Calculated properties

Calculations on N on C's site next to a vacancy of Si in 4H-SiC in P63mc (4H polytype, charge -2, spin 1/2, on the hexagonal site of C and the quasi-cubic site of Si, about C1 symmetry, nucleus: C with 4 Si at 1.88 to 1.90 Å, 2.92 Å from the atom with the most spin) with DD-PBE0 on HSE06 geometries yield an isotropic ¹³C hyperfine coupling a of 17.2 MHz, an axial ¹³C hyperfine coupling b (A∥ = a + 2b) of 4.06 MHz and a net spin on the atom (in its Voronoi cell) of 0.038 electrons.
With PBEsol on HSE06 geometries, we obtain for a substitutional fluorine atom in C in Fd-3m (charge 0, spin 3/2, about C3v symmetry, nucleus: C with 4 C at 1.54 to 1.55 Å, 2.53 Å from the atom with the most spin, mean of 3 alike) (remark: a state with opposed spins is lower; not HSE06's ground state) an isotropic ¹³C hyperfine coupling a of 4.03 MHz, an axial ¹³C hyperfine coupling b (A∥ = a + 2b) of -0.37 MHz and a net spin on the atom (in its Voronoi cell) of 0.017 electrons.
With DD-PBE0 on HSE06 geometries, we obtain for the carbon-cobalt pair (C_Si–Co_i) in diamond cubic Si in Fd-3m (charge 0, spin 1/2, about C2v symmetry, nucleus: C with 4 Si at 1.97 to 1.99 Å, part of the defect, 3.12 Å from the atom with the most spin) an isotropic ¹³C hyperfine coupling a of -30.3 MHz, an axial ¹³C hyperfine coupling b (A∥ = a + 2b) of 0.25 MHz and a net spin on the atom (in its Voronoi cell) of -0.016 electrons.
With DD-PBE0 on HSE06 geometries, we obtain for the carbon-fluorine pair (C_O–F_i) in monoclinic HfO2 (charge 0, spin 1/2, on the O site with 3 Hf at a mean 2.08 Å, about C1 symmetry, nucleus: C with 1 O at 1.44 Å and 3 Hf at 2.21 to 2.53 Å, part of the defect and with the most spin) (remark: a lower, rearranged state exists) an isotropic ¹³C hyperfine coupling a of 63.2 MHz, an axial ¹³C hyperfine coupling b (A∥ = a + 2b) of 63.1 MHz and a net spin on the atom (in its Voronoi cell) of 0.676 electrons.